Cs2MnCoI6 (space group No. 164) by PBEsol → magnetization M 0.20 μ_B/atom
Co2FeAl (space group No. 63) by PBE → magnetization M 1.24 μ_B/atom; vs observed: Co2FeAl (Heusler, Fm-3m): saturation moment per atom = 1.3 μB
BiMnO3 (space group R3c) by vdW-DF-C09 → magnetization M 0.80 μ_B/atom; vs observed: BiMnO3 (phase not stated): saturation moment per atom = 0.72 μB (bulk, low temperature, per perovskite unit cell)
Fe3PtNi4 (space group No. 166), +0.75% biaxial strain in the (0001) plane by PBEsol → magnetization M 1.35 μ_B/atom
GdCuSn (space group P63mc) by PBE → magnetization M 2.35 μ_B/atom
FeMnPtNi (space group No. 47), +3% biaxial strain in the (001) plane, other dimensions held by PBE → magnetization M 0.00 μ_B/atom
CaLa2FeO6 (space group No. 148), +1% uniaxial strain along [0001] by PBEsol → magnetization M 0.20 μ_B/atom
CoNi21InSi6 (space group No. 216) by PBE → magnetization M 0.10 μ_B/atom
VMoS2Se2 (space group No. 156), +1.5% biaxial strain in the (0001) plane by PBE+D3(BJ) → magnetization M 0.13 μ_B/atom
MnFe (space group No. 221), +3% uniaxial strain along [111], other dimensions held by WC → magnetization M 1.53 μ_B/atom
Ni3ZnTa2O9 (space group P3c1) by r2SCAN → magnetization M 0.00 μ_B/atom
C14 Laves phase NbFe2 (space group No. 194), -3% biaxial strain in the (0001) plane by PBE (remark: doubtful) → magnetization M 0.17 μ_B/atom